formula & space group & method & remark & result \\
\hline
SrB$_{2}$Se$_{4}$ & Cc, no. 9 & DFT-r2SCAN & signs depend on the cell's orientation & piezoelectric constant e$_{11}$ -0.16 C/m2; piezoelectric constant e$_{12}$ -0.24 C/m2; piezoelectric constant e$_{13}$ -0.41 C/m2; piezoelectric constant e$_{15}$ 0.32 C/m2; piezoelectric constant e$_{24}$ -0.02 C/m2; piezoelectric constant e$_{26}$ -0.41 C/m2 \\
PbB$_{5}$O$_{7}$F$_{3}$ & Cmc2$_{1}$, no. 36 & DFT-r2SCAN & signs depend on the cell's orientation & piezoelectric constant e$_{15}$ -0.09 C/m2; piezoelectric constant e$_{24}$ -0.01 C/m2; piezoelectric constant e$_{31}$ -0.13 C/m2; piezoelectric constant e$_{32}$ 0.14 C/m2; piezoelectric constant e$_{33}$ 0.45 C/m2 \\
AgZnGaSe$_{3}$ (silver zinc gallium selenide) & Cm, no. 8 & r2SCAN+rVV10 and r2SCAN & signs depend on the cell's orientation & piezoelectric constant e$_{11}$ 0.17 C/m2; piezoelectric constant e$_{12}$ -0.03 C/m2; piezoelectric constant e$_{13}$ -0.08 C/m2; piezoelectric constant e$_{15}$ -0.05 C/m2; piezoelectric constant e$_{24}$ -0.01 C/m2; piezoelectric constant e$_{26}$ -0.02 C/m2 \\
C5H8LiNO4 & #1 & r2SCAN+rVV10 and r2SCAN & signs depend on the cell's orientation & piezoelectric constant e$_{31}$ 0.00 C/m2; piezoelectric constant e$_{32}$ -0.03 C/m2; piezoelectric constant e$_{33}$ 0.02 C/m2; piezoelectric constant e$_{34}$ 0.00 C/m2; piezoelectric constant e$_{35}$ 0.05 C/m2; piezoelectric constant e$_{36}$ -0.11 C/m2 \\